Simulation summary

## clean (0001) facet of Ru, reaction RuCp2 → C10H9Ru* + H* (by C-H scission; RuCp2 = bis(cyclopentadienyl)ruthenium) at a full inhibitor layer of (dimethylamino)trimethylsilane (bound by SiMe3(NMe2) → SiC5H14N* + ½ H2; 1.9 per nm²), 1.57 nm² supercell
optB88-vdW//r2SCAN+rVV10 results
remark: not checked against measurements; the inhibitors move aside, over an unknown barrier
reaction energy (from the separated reactants to the adsorbed products): -0.75 eV

## the reaction Rh(cod)* + O* → Rh(cyclo[CCH2CH2CHCHCH2CH2CH])* + OH* on Rh(211), cod: 1,5-cyclooctadiene
rev-vdW-DF2 results
remark: this method puts whole depositions too far uphill
reaction energy (each species adsorbed separately): -0.34 eV

## reaction CH3CCCCH2* + O* → CH3CCCCH* + OH* on the Mo(110) surface
rev-vdW-DF2 results
remark: not checked against measurements
reaction energy (each species adsorbed separately): 0.39 eV

## amorphous SiO2 with 4.1 OH/nm², reaction O-[C3H9Si]* + HfCp2Cl2 → O-Hf(C5H5)2Cl* + [C3H9Si]Cl (HfCp2Cl2 = dichlorobis(cyclopentadienyl)hafnium) at a full inhibitor layer of (dimethylamino)trimethylsilane (bound by SiMe3(NMe2) + H* → SiC3H9* + C2H7N; 2.8 per nm²), less one molecule per cell,, 1.45 nm² supercell
HSE06-D3(BJ)//r2SCAN+rVV10 results
remark: not checked against measurements; one patch of a glass that a learned potential made; the slab has a lower form
reaction energy (from the separated reactants to the adsorbed products): 0.89 eV
reaction energy (from the separated reactants to the separated products): -0.19 eV

## Si(001)-2×1 surface with a single subsurface Ga atom beneath the reactive site, otherwise clean, reaction Cl* + H* → HCl(g) (recombinative desorption) at the two atoms of one dimer (Si-Cl and Si-H), 2.36 nm² surface cell
r2SCAN+rVV10 results
remark: not checked against measurements
reaction energy (to the separated products): 2.82 eV